| compound | symmetry | experiment | functional | formation energy per atom [eV/atom] |
|---|---|---|---|---|
| ScBr$_{3}$ | R$\bar{3}$, no. 148 | formation enthalpy -743.1 kJ/mol (298 K) | r²SCAN+D4 | -1.97 |